Simulation summary

monoclinic Ba2HgSbP (P21/m, no. 11) by r2SCAN+rVV10 shifted to the HSE06 gap => refractive index in the long-wavelength limit 3.27, high-frequency dielectric constant ε∞ 10.7, real part of the complex refractive index at 589 nm 3.54, zero-frequency electronic birefringence Δn(0) 0.924, birefringence at 589 nm 0.253, lowest photon energy with direct absorption coefficient α_dir ≥ 1 μm⁻¹ 1.09 eV
orthorhombic Y7BiSe5 (Cmcm, no. 63) by r2SCAN+rVV10 => mean atoms-in-molecules (AIM) charge on Y 1.50 e, mean atoms-in-molecules (AIM) charge on Bi -2.12 e, mean atoms-in-molecules (AIM) charge on Se -1.68 e
orthorhombic Ni2PtS4 (Imma, no. 74) by r2SCAN => calculated Eg (insulating spin channel) 0.47 eV
orthorhombic Zr3B4 (Immm, no. 71) by r2SCAN => Im ε_inter at ħω = 0.5 eV 24, Im ε_inter at ħω = 0.75 eV 24, Im ε_inter at ħω = 1 eV 24, Im ε_inter at ħω = 1.25 eV 19, Im ε_inter at ħω = 1.5 eV 18, Im ε_inter at ħω = 2 eV 14
monoclinic Na2CrHf2S6 (C2/m, no. 12) by r2SCAN => magnetization M 0.00 μ_B/atom
trigonal Sr3Fe2GeO9 (P-3m1, no. 164) by r2SCAN+U => bare plasma frequency ωpl 1.82 eV, rms band velocity at the Fermi level 2.67 ×10⁵ m/s, interconnect figure of merit ρλ 49.8 ×10⁻¹⁶ Ω m², lowest plasma frequency ωp 1.73 eV, ωp,max 1.86 eV, best-axis ρλ 48.9 ×10⁻¹⁶ Ω m²
tetragonal Fe2MoSi (P4/mmm, no. 123) by r2SCAN => TN 770 K, T_MFA 1110 K, paramagnetic Curie temperature θp -555 K, spin wave (SW) bandwidth WSW 438 meV, largest spin-wave velocity 66 km s⁻¹
RbK4CuAs2 (P63/mmc) by HSE06 => calculated smallest valence-to-conduction band separation at the same k-point 1.06 eV, calculated Eg (with SOC) 1.00 eV
monoclinic C12H10Cl2N2S2 (Cc, no. 9) by r2SCAN+rVV10 => dE_g/dP -29.5 meV/GPa, calculated volumetric deformation potential of the energy gap 0.37 eV, calculated derivative of the smallest direct gap with respect to ln V 0.19 eV, inverse volume compressibility 12.5 GPa
K2PtCl6-type Rb2TiCl6 by r2SCAN + SOC => spin splitting ΔEVB 0.00 meV, k-linear spin-splitting coefficient of the valence band 0.00 eV Å, magnitude of the conduction-band spin splitting 0.00 meV, k-linear conduction-band spin-splitting coefficient 0.00 eV Å
tetragonal Ca3NpN4 (I4/mmm, no. 139) by r2SCAN => n(Np 6d) per atom summed over filled states 2.1, mean energy of the filled neptunium 6d states measured from the valence band edge -2.47 eV, n(Np 5f) per atom summed over filled states 3.9, mean energy of the filled neptunium 5f states measured from the valence band edge -0.94 eV, n(N 2p) per atom summed over filled states 4.3, mean energy of the filled nitrogen 2p states measured from the valence band edge -1.60 eV
monoclinic Sc6C2O (C2/m, no. 12) by r2SCAN => Im ε_inter at ħω = 3 eV 7.0, Im ε_inter at ħω = 5 eV 6.7
Sc4BSeS2 (I-4m2) by r2SCAN => volume 17.9 Å³ per atom
monoclinic Ca8Pt2Au (Cm, no. 8) by r2SCAN => ΔHf -0.58 eV atom⁻¹
Sr2LuRhO6 (P21/c) by r2SCAN => Sr 4d partial density of states at the Fermi level per eV per Sr atom 0.050, Lu 5d partial density of states at the Fermi level per eV per Lu atom 0.069, Lu 4f partial density of states at the Fermi level per eV per Lu atom 0.056, Rh 4d partial density of states at the Fermi level per eV per Rh atom 1.80, O 2p partial density of states at the Fermi level per eV per O atom 0.24
tetragonal TaCl4F (I-4, no. 82) by r2SCAN+rVV10 => mean atoms-in-molecules (AIM) charge on Ta 2.74 e, mean atoms-in-molecules (AIM) charge on Cl -0.50 e, mean atoms-in-molecules (AIM) charge on F -0.75 e
Rb3Ca2Cl7 (I4/mmm) by r2SCAN+rVV10 => average electron effective mass 0.46 m_0
trigonal Rb3Li2UCl9 (P-3m1, no. 164) by r2SCAN+U => magnetization M 0.13 μ_B/atom
KBaUCl6 (P-31c) by r2SCAN+U => average electron effective mass 9.90 m_0
triclinic C19H16N4S (P-1, no. 2) by r2SCAN+rVV10 => density of states effective mass for electrons 9.2 m_0, effective DOS Nc (T = 300 K) 7.1e+20 per cm³, energy offset of the second conduction band from the first 0.07 eV, effective hole mass 7.9 m_0, mh* (DOS) 6.5 m_0, 300 K effective density of valence-band states NV 4.2e+20 per cm³
FrAgPaS3 (Cmcm) by HSE06 => calculated smallest valence-to-conduction band separation at the same k-point 2.64 eV
orthorhombic BaCaZnSb2 (Cmc21, no. 36) by HSE06 => calculated smallest valence-to-conduction band separation at the same k-point 0.77 eV, calculated Eg (with SOC) 0.36 eV, calculated lowest direct energy gap with spin–orbit effects 0.70 eV
triclinic Rb6InP3 (P1, no. 1) by r2SCAN+rVV10 => average electron effective mass 0.25 m_0
orthorhombic ZrTaGa (Fmmm, no. 69) by r2SCAN => n(Zr 4d) per atom summed over filled states 3.1, occupied Zr 4d band center relative to the Fermi level -1.55 eV, n(Ta 5d) per atom summed over filled states 3.9, occupied Ta 5d band center relative to the Fermi level -1.48 eV, n(Ga 4s) per atom summed over filled states 1.0, occupied Ga 4s band center relative to the Fermi level -6.80 eV